Calculated properties

MACE-MPA-0 (machine-learned potential) gives NbPtSi (space group P4/nmm) a shear modulus (Hill average) of 74.77 GPa, a Young's modulus (Hill average) of 201.9 GPa, an elastic constant C11 of 275.2 GPa, an elastic constant C12 of 212.6 GPa, an elastic constant C13 of 178.2 GPa and an elastic constant C33 of 336.1 GPa. Stillinger-Weber (force field) gives Cd4HgSeTe4 (space group #160) a shear modulus (Hill average) of 20.21 GPa, a Young's modulus (Hill average) of 52.66 GPa, an elastic constant C11 of 73.76 GPa, an elastic constant C12 of 31.18 GPa, an elastic constant C13 of 28.57 GPa and an elastic constant C33 of 76.73 GPa. PET-OMat-S (machine-learned potential) predicts that CaPd2SiAs (space group #107) has a shear modulus (Hill average) of 34.10 GPa, a Young's modulus (Hill average) of 91.55 GPa, an elastic constant C11 of 151.7 GPa, an elastic constant C12 of 49.88 GPa, an elastic constant C13 of 78.93 GPa and an elastic constant C33 of 158.7 GPa. SevenNet-0 (machine-learned potential) gives Co9Al2Ga (space group #71) a shear modulus (Hill average) of 57.50 GPa, a Young's modulus (Hill average) of 157.4 GPa, a highest zone-centre vibration of the computed cell of 331.7 cm⁻¹, an energy of mixing from Co3Al and Co3Ga in the Fm-3m structure of -6.399 meV/atom, a Poisson's ratio (Hill average) of 0.369 and a longitudinal speed of sound in a polycrystal of 5.887 km/s. DFT (PBEsol) predicts that ordered Ba0.75Sr0.25C2 (space group #5) has a shear modulus (Hill average) of 10.28 GPa, a Young's modulus (Hill average) of 28.69 GPa, a highest zone-centre vibration of the computed cell of 1860 cm⁻¹, an energy of mixing from BaC2 and SrC2 in the C2/c structure of 3.027 meV/atom, a Poisson's ratio (Hill average) of 0.396 and a longitudinal speed of sound in a polycrystal of 3.944 km/s. MACE-MPA-0 (machine-learned potential) predicts that Hf2TiNi (space group P4mm) has a shear modulus (Hill average) of 38.85 GPa, a Young's modulus (Hill average) of 104.9 GPa, an elastic constant C11 of 191.8 GPa, an elastic constant C12 of 70.79 GPa, an elastic constant C13 of 97.85 GPa and an elastic constant C33 of 140.2 GPa. PET-OMat-S (machine-learned potential) predicts that V6RhGa (space group Pm-3) has a shear modulus (Hill average) of 80.18 GPa, a Young's modulus (Hill average) of 210.2 GPa, an elastic constant C11 of 337.2 GPa, an elastic constant C12 of 108.9 GPa, an elastic constant C44 of 63.10 GPa and a Poisson's ratio (Hill average) of 0.311. SevenNet-l3i5 (machine-learned potential) gives Hf3CN2 (space group #139) a shear modulus (Hill average) of 140.3 GPa, a Young's modulus (Hill average) of 356.7 GPa, an elastic constant C11 of 443.4 GPa, an elastic constant C12 of 199.5 GPa, an elastic constant C13 of 146.9 GPa and an elastic constant C33 of 464.3 GPa. MACE-MPA-0 (machine-learned potential) predicts that Ti3Os (space group #71) has a shear modulus (Hill average) of 73.74 GPa, a Young's modulus (Hill average) of 193.2 GPa, a Poisson's ratio (Hill average) of 0.310, a longitudinal speed of sound in a polycrystal of 5.507 km/s, a transverse speed of sound in a polycrystal of 2.890 km/s and an elastic Debye temperature of 384.3 K. MACE-MPA-0 (machine-learned potential) predicts that ScAg5 (space group #123) has a shear modulus (Hill average) of 21.81 GPa, a Young's modulus (Hill average) of 59.85 GPa, an elastic constant C11 of 90.64 GPa, an elastic constant C12 of 85.72 GPa, an elastic constant C13 of 65.14 GPa and an elastic constant C33 of 92.84 GPa. PET-OMAD-S (machine-learned potential) gives B5N3Sb2 (space group #44) a shear modulus (Hill average) of 33.37 GPa, a Young's modulus (Hill average) of 88.04 GPa, a Poisson's ratio (Hill average) of 0.319, a longitudinal speed of sound in a polycrystal of 4.945 km/s, a transverse speed of sound in a polycrystal of 2.548 km/s and an elastic Debye temperature of 382.3 K. PET-OMat-S (machine-learned potential) gives HfNbAg (space group #129) a shear modulus (Hill average) of 46.73 GPa, a Young's modulus (Hill average) of 124.6 GPa, an elastic constant C11 of 171.7 GPa, an elastic constant C12 of 103.9 GPa, an elastic constant C13 of 96.38 GPa and an elastic constant C33 of 179.8 GPa.